Calculated properties

Crystal	Symmetry	Case	Method	Result
In2Si9C9O4	#156	spin polarisation off	r2SCAN+rVV10	density 4.19 g/cm³; cohesive energy 6.10 eV/atom
NbS8P2	#64	-	r2SCAN+rVV10	net magnetic moment 0.00 μB/atom